Simulation summary

[r2SCAN+rVV10 with HSE06 band edges] R-3m Bi2Se3(0001) on Fm-3m LiI(111): Ev(Bi2Se3) - Ev(LiI) = -0.244 eV, Ec(Bi2Se3) - Ec(LiI) = -4.99 eV
[r2SCAN+rVV10] AgSbF6(110) [Ia-3] with a Nb2Se(100) [C2/m] overlayer: shortest distance across the interface = 2.05 Å, potential step due to the interface dipole = -2.09 eV
[r2SCAN+rVV10 with HSE06 band edges] FeP2(001) [Pnnm] contacted by Au(111) [Fm-3m] (remark: this method failed a lab check: a barrier's change between two metals on one substrate): ΦBn = 0.855 eV, ΦBp = 0.760 eV
[r2SCAN+rVV10] MoSe2(0001) [P6_3/mmc] with a Ni(111) [Fm-3m] overlayer (remark: this method failed a lab check: work of separation): work of separation = 1.23 J m⁻²
[r2SCAN+rVV10] Fm-3m NbN(100) on P-3m1 BaMg2P2(0001) (remark: this method failed a lab check: work of separation): work of separation = 1.07 J m⁻²
[r2SCAN+rVV10] R32 Ni3Se2(11-20) on Cmcm BaPdS2(110) (remark: this method failed a lab check: work of separation): work of separation = 1.61 J m⁻²
[r2SCAN+rVV10 with HSE06 band edges] Au(110)–1L-BiOI interface (remark: this method failed a lab check: a barrier's change between two contacts, against spectra): ΦBn = -0.365 eV, ΦBp = 2.42 eV
[r2SCAN+rVV10] P-6m2 NbN(10-10) on P63/mmc AlTi4N3(0001), fit 2: work of separation = 4.96 J m⁻², shortest distance across the interface = 1.93 Å, Φ(NbN) − Φ(AlTi4N3) = 0.574 eV
[r2SCAN+rVV10] Al(110) [Fm-3m] with a Nb2Se3(10-1) [P2_1/m] overlayer: work of separation = 0.852 J m⁻², shortest distance across the interface = 2.50 Å, Φ(Nb2Se3) − Φ(Al) = 0.622 eV
[r2SCAN+rVV10] Nb2O5(100) [C2/c] with a Nb2AlC(0001) [P6_3/mmc] overlayer: shortest distance across the interface = 1.97 Å, potential step due to the interface dipole = -0.691 eV
[r2SCAN+rVV10] Ta3N5(001) [Cmcm] with a BiI3(0001) [R-3] overlayer: work of separation = 0.435 J m⁻², shortest distance across the interface = 3.07 Å, potential step due to the interface dipole = -0.576 eV
[r2SCAN] SnCoLu (Pnma, #62): volume = 19.8 A^3/atom
[r2SCAN+rVV10 with HSE06 band edges] Li2Te(111) [Fm-3m]/La2O2Te(101) [I4/mmm], coincidence cell 2: Ev(Li2Te) - Ev(La2O2Te) = -0.545 eV, Ec(Li2Te) - Ec(La2O2Te) = -0.242 eV
[r2SCAN+rVV10 with HSE06 band edges] P21/c LaTaO4(001) on Pnma YScO3(001), fit 4: Ev(LaTaO4) - Ev(YScO3) = -0.306 eV, Ec(LaTaO4) - Ec(YScO3) = -1.61 eV
[HSE06 with r2SCAN's spin-orbit shift] InOBr/WSeTe bilayer: calculated band gap of WSeTe = 1.49 eV, calculated band gap of InOBr = 3.65 eV
[r2SCAN+rVV10 with HSE06 band edges] I4/mcm CsN3(112) on F-43m InP(100): Ev(CsN3) - Ev(InP) = -2.37 eV, Ec(CsN3) - Ec(InP) = 1.65 eV
[r2SCAN+rVV10] BAs(111)A [F-43m] with a La(0001) [P6_3/mmc] overlayer, coincidence cell 3 (remark: this method failed a lab check: work of separation): work of separation = 3.44 J m⁻²
[r2SCAN+rVV10 with HSE06 band edges] CdSe(110) [F-43m]/Cu2ZnGeS4(110) [I-42m]: Ev(CdSe) - Ev(Cu2ZnGeS4) = -0.0568 eV, Ec(CdSe) - Ec(Cu2ZnGeS4) = -0.328 eV
[r2SCAN+rVV10 with HSE06 band edges] SnNb2O6(100) [C2/c]/SiO2(10-10) [P3_221]: Ev(SnNb2O6) - Ev(SiO2) = 2.99 eV, Ec(SnNb2O6) - Ec(SiO2) = -2.40 eV
[r2SCAN+rVV10 with HSE06 band edges] Mo(110)/LiF(110) interface: ΦBn = 5.15 eV
[r2SCAN+rVV10] monolayer α-In2Se3 (tetrahedral In down) on Mo(110) (remark: the sheet didn't stay whole): unrelaxed W_sep = 5.14 J m⁻², interface distance d = 1.94 Å, work function Φ of the contact = 4.68 eV, ΔE_vac on adding the sheet = 0.930 eV
[r2SCAN+rVV10] CdSe(111)A [F-43m] with a MoS2(0001) [P6_3/mmc] overlayer: work of separation = 0.200 J m⁻², shortest distance across the interface = 3.14 Å, potential step due to the interface dipole = 0.264 eV
[r2SCAN+rVV10 with HSE06 band edges] AgInTe2(110) [I-42d] contacted by Cu(100) [Fm-3m] (remark: this method failed a lab check: a barrier's change between two metals on one substrate): ΦBn = 0.0257 eV, ΦBp = 0.771 eV
[r2SCAN+rVV10] BaO(100) [Fm-3m] with a SiS2(010) [Ibam] overlayer: work of separation = 0.224 J m⁻², shortest distance across the interface = 3.59 Å, potential step due to the interface dipole = 0.128 eV
[r2SCAN+rVV10] Cu(111) [Fm-3m] with a Co2MnSn(111) [Fm-3m] overlayer: work of separation = 3.37 J m⁻², shortest distance across the interface = 2.31 Å, Φ(Co2MnSn) − Φ(Cu) = -0.832 eV
[r2SCAN+rVV10] ScAl3(111) [Pm-3m] with an YPd3(111) [Pm-3m] overlayer: work of separation = 3.34 J m⁻², shortest distance across the interface = 2.71 Å, Φ(YPd3) − Φ(ScAl3) = -0.211 eV
[r2SCAN+rVV10 with HSE06 band edges] CdI2/WSSe bilayer: Ec(CdI2) - Ec(WSSe) = -0.236 eV
[HSE06 + spin-orbit coupling] InxGa1−xAs (x = 0.5)/In0.6875Al0.3125As0.1875P0.8125 heterostructure, strained to InP (001): Ec(In0.6875Al0.3125As0.1875P0.8125) - Ec(In0.5Ga0.5As) = 0.623 eV, Ev(In0.5Ga0.5As) - Ev(In0.6875Al0.3125As0.1875P0.8125) = 0.423 eV, calculated band gap of In0.5Ga0.5As = 0.652 eV, calculated band gap of In0.6875Al0.3125As0.1875P0.8125 = 1.70 eV
[r2SCAN+rVV10 with HSE06 band edges] SrTiO3(100) [Pm-3m]/CaSnO3(010) [Pnma]: Ev(SrTiO3) - Ev(CaSnO3) = 0.660 eV, Ec(SrTiO3) - Ec(CaSnO3) = -0.213 eV
[r2SCAN+rVV10 with HSE06 band edges] Rh(111)/α-cristobalite-type SiO2(001) interface: ΦBn = 3.76 eV
[r2SCAN+rVV10] I4/mmm SnF4(001) on R-3m Ba3Nb2O8(01-12): work of separation = 0.977 J m⁻², shortest distance across the interface = 1.95 Å, potential step due to the interface dipole = 2.08 eV
[r2SCAN+rVV10] P-62m NaO(10-10) on Fm-3m MgO(100): work of separation = 0.923 J m⁻², shortest distance across the interface = 2.11 Å, potential step due to the interface dipole = -1.16 eV